When the gas-phase dissociation Hf(NH2)(NMe2) → Hf(NH2) + NMe2 is calculated with CCSD(T)//ωB97X-D3(BJ) (remark: not checked against measurements), the energy required to break the bond at T = 0 K is 4.04 eV.
When the reaction BH3(CO)(g) → BH2(CO)(g) + H(g) is calculated with B2GP-PLYP-D3(BJ)//ωB97X-D3(BJ) (remark: not checked against measurements), the energy required to break the bond at T = 0 K is 3.22 eV.
When the gas-phase dissociation Me-amd → CH3NCNCH3 + CH3 (parent molecule: the neutral radical of the N,N'-dimethylacetamidinato ligand) is calculated with PBE0-D3(BJ)//ωB97X-D3(BJ) (remark: not checked against measurements), the energy required to break the bond at T = 0 K is 1.20 eV.
We ran r2SCAN-D4//ωB97X-D3(BJ) on the gas-phase dissociation MoH(CO)4 → MoH(CO)3 + CO (remark: not checked against measurements) and found that its energy required to break the bond at T = 0 K is 1.68 eV.
We ran ωB97M-V//ωB97X-D3(BJ) on the reaction GeF3Br(g) → GeF2Br(g) + F(g) (remark: not checked against measurements) and found that its energy required to break the bond at T = 0 K is 5.11 eV.
When the gas-phase dissociation RhMe(CO) → Rh(CO) + CH3 is calculated with ωB97M-V//ωB97X-D3(BJ) (remark: not checked against measurements), the energy required to break the bond at T = 0 K is 2.12 eV.
When the gas-phase dissociation ZrCp2Me → ZrCpMe + Cp is calculated with r2SCAN-D4//ωB97X-D3(BJ) (remark: not checked against measurements), the energy required to break the bond at T = 0 K is 4.46 eV.
We ran PBE0-D3(BJ)//ωB97X-D3(BJ) on the gas-phase dissociation SiF3(NH3) → SiF2(NH3) + F (remark: not checked against measurements) and found that its energy required to break the bond at T = 0 K is 4.27 eV.
When the loss of NH2 from WO2(NH2) to give WO2 in the gas phase is calculated with r2SCAN-D4//ωB97X-D3(BJ) (remark: not checked against measurements), the energy required to break the bond at T = 0 K is 4.62 eV.
We ran B2GP-PLYP-D3(BJ)//ωB97X-D3(BJ) on the gas-phase dissociation ZrF4(NCMe) → ZrF3(NCMe) + F (NCMe: acetonitrile) (remark: not checked against measurements) and found that its energy required to break the bond at T = 0 K is 6.75 eV.
When the gas-phase dissociation Mo(C2H4)(CO)5 → Mo(C2H4)(CO)4 + CO is calculated with r2SCAN-D4//ωB97X-D3(BJ) (remark: not checked against measurements), the energy required to break the bond at T = 0 K is 1.58 eV.
When the gas-phase dissociation GaCl(NEt2) → Ga(NEt2) + Cl is calculated with B2GP-PLYP-D3(BJ)//ωB97X-D3(BJ) (remark: not checked against measurements), the energy required to break the bond at T = 0 K is 2.47 eV.
When the dissociation of an isolated Pd(allyl) molecule into atomic palladium and an allyl radical is calculated with PBE0-D3(BJ)//ωB97X-D3(BJ) (remark: not checked against measurements), the energy required to break the bond at T = 0 K is 1.69 eV.
We ran ωB97M-V//ωB97X-D3(BJ) on the gas-phase dissociation SiF4(NMe3) → SiF4 + NMe3 (remark: not checked against measurements) and found that its energy required to break the bond at T = 0 K is 0.53 eV.
We ran PBE0-D3(BJ)//ωB97X-D3(BJ) on the gas-phase dissociation IrCp(CO)(NCMe) → IrCp(NCMe) + CO (NCMe: acetonitrile) (remark: not checked against measurements) and found that its energy required to break the bond at T = 0 K is 2.94 eV.
When the gas-phase dissociation PH2(OMe) → PH(OMe) + H is calculated with ωB97M-V//ωB97X-D3(BJ) (remark: not checked against measurements), the energy required to break the bond at T = 0 K is 3.31 eV.